Compound; Symmetry; Theory; Magnetic moment per atom [μB/atom]
BiGaO3; Pmc21; r²SCAN; 0.0